Simulation summary

B1 CaO was studied in DD-r²SCANH, where its theoretical E_gap equals 6.74 eV. In experiments on it, the band gap is 7.0 eV (NaCl type, approximate value).

CuNiRuTa (Pmmm) (under biaxial strain of -2.4% in the (001) plane, other dimensions fixed) was studied in LDA, where its theoretical E_gap equals 0.00 eV.